First-principles data

At the r²SCAN shifted to the HSE06 gap level, K3PdSc2O6 (C2/m) shows a calculated onset above band gap of 0.08 eV, an onset of direct absorption at 10 per μm of 2.60 eV, a direct absorption at 589 nm of 0.00 per μm and an efficiency of an ideal solar cell 0.5 μm thick by direct absorption of 4.0 %.